With PBEsol, we obtain for the (100) surface of NbTa (Cmmm) (8.2 Å film) an average nearest-neighbor distance of 2.739 Å, a slab thickness between the outermost nuclei of 6.205 Å and a shortest nearest-neighbor distance of 2.700 Å.
With LDA, we obtain for Ga substituting for Si (next to 3 Ge and 1 Si) in Si5Ge3 (P-43m) (1 in 20) (remark: doubtful) a substitution energy of 0.24 eV.